With LDA, we obtain for Ge2SeS in Pm (remark: doubtful: it includes the strain energy of another functional's geometry) a mixing enthalpy with respect to R3m GeS and R3m GeSe of 7.055 meV/atom.